DFT results

- Al1 Cu1 F6 Fr1 (space group Imma, #74): r2SCAN electron mass (along a) 7.4 m_e
- AcPdBr (space group P-3m1): r²SCAN+rVV10 electron mass (in the ab plane) 2.2 m_e, electron mass (along c) 8.2 m_e
- C₇H₄BrN (space group P2₁/c, #14): r²SCAN+rVV10 electron mass (at 8° from [10−1]) 2.3 m_e, electron mass (at 21° from the normal to the bc plane) 5.2 m_e, electron mass (along b) 6.4 m_e
- Bi1 Cl6 Ir1 (space group C2, #5): r²SCAN+rVV10 electron mass (at 11° from [101]) 0.98 m_e, electron mass (along b) 2.8 m_e, electron mass (at 7° from [10−1]) 3.8 m_e
- ordered K₀.₅Li₀.₅FeCl₄ (space group C2/m, #12): r²SCAN+U+rVV10 electron mass (at 3° from the normal to the bc plane) 27 m_e, electron mass (along b) 36 m_e, electron mass (at 3° from c) 48 m_e
- Br8 K3 Tl3 V1 (space group R3̄m, #166): r²SCAN+U+rVV10 electron mass (in the ab plane) 2.5 m_e, electron mass (along c) 3.1 m_e
- C4H6FN3Zn (space group I-42d): r²SCAN+rVV10 electron mass (in the ab plane) 2.3 m_e, electron mass (along c) 5.6 m_e
- Rb4AuI2Br (space group P2/m): r²SCAN+rVV10 electron mass (along b) 0.42 m_e, electron mass (at 16° from c) 1.1 m_e, electron mass (at 16° from the normal to the bc plane) 5.0 m_e
- B6 O18 Sc1 Sr6 Y1 (space group R3̄, #148): r2SCAN electron mass (in the ab plane) 5.4 m_e, electron mass (along c) 5.0 m_e
- Cd1 Cl6 K1 Nd1 (space group P3̄1c, #163): r²SCAN+rVV10 electron mass (in the ab plane) 0.95 m_e, electron mass (along c) 12 m_e
- Ac1 Fe1 H6 Na1 (space group P3m1, #156): r2SCAN electron mass (in the ab plane) 0.98 m_e, electron mass (along c) 1.3 m_e
- K3Tl3GeBr8 (space group R-3m): r²SCAN+rVV10 electron mass (in the ab plane) 0.82 m_e, electron mass (along c) 0.46 m_e
- SrTeO₃·H₂O (space group P2₁/c, #14): r²SCAN+rVV10 electron mass (at 12° from [101]) 1.5 m_e, electron mass (at 16° from [10−1]) 2.0 m_e, electron mass (along b) 3.9 m_e
- Bi3 Ca5 F1 (space group I4/mcm, #140): r²SCAN+rVV10 electron mass (in the ab plane) 0.20 m_e, electron mass (along c) 0.17 m_e
- Ag1 Cr1 Se4 Ti1 (space group Ima2, #46): r2SCAN electron mass (along c) 0.51 m_e, electron mass (along a) 1.2 m_e, electron mass (along b) 3.4 m_e
- Ho1 Rb2 Tb1 Te4 (space group P2/m, #10): r²SCAN+rVV10 electron mass (along b) 0.42 m_e, electron mass (at 2° from a) 0.43 m_e, electron mass (at 2° from the normal to the ab plane) 0.72 m_e
- Ge3 O9 Sb2 (space group P6₃/m, #176): r²SCAN+rVV10 electron mass (in the ab plane) 2.0 m_e, electron mass (along c) 0.68 m_e
- K4 O5 S2 V2 (space group C2/m, #12): r2SCAN electron mass (at 2° from the normal to the bc plane) 1.4 m_e, electron mass (along b) 2.6 m_e, electron mass (at 2° from c) 4.6 m_e
- CoCl₂·H₂O (space group Pna2₁, #33): r²SCAN+U+rVV10 electron mass (along a) 33 m_e, electron mass (along c) 36 m_e
- Cl1 Co1 Te1 (space group C2/m, #12): r²SCAN+rVV10 electron mass (along b) 0.56 m_e, electron mass (normal to the ab plane) 0.78 m_e, electron mass (along a) 2.0 m_e
- La2 O9 Ti3 (space group P2₁, #4): r2SCAN electron mass (along b) 0.85 m_e
- Cl4 Mn1 Zn1 (space group P2/m, #10): r²SCAN+U+rVV10 electron mass (along b) 0.54 m_e, electron mass (at 3° from a) 0.58 m_e, electron mass (at 3° from the normal to the ab plane) 1.0 m_e
- NH₄Y(SO₄)₂·H₂O (space group P2₁/c, #14): r2SCAN electron mass (at 12° from c) 2.4 m_e, electron mass (along b) 5.0 m_e, electron mass (at 12° from the normal to the bc plane) 5.7 m_e
- Rb3H3P2O8 (space group C2/m): r2SCAN electron mass (at 14° from [10−1]) 0.46 m_e, electron mass (along b) 0.49 m_e, electron mass (at 7° from [101]) 0.50 m_e